formula	space group	system	functional	remark	top optical phonon [cm⁻¹]
rhombohedral Ga5As2Sb3	#166	lattice parameters set to In5As2Sb3 values	MACE-MPA-0 (machine-learned potential)	without LO-TO splitting	132
tetragonal Al3N2P	#119	-	HSE	without LO-TO splitting	680
cubic Ru7Al	#225	-	GGA-PBEsol	without LO-TO splitting	320
Ag3NbSe4	P-43m	-	PET-MAD-S 1.6+D3(BJ) (machine-learned potential)	without LO-TO splitting	281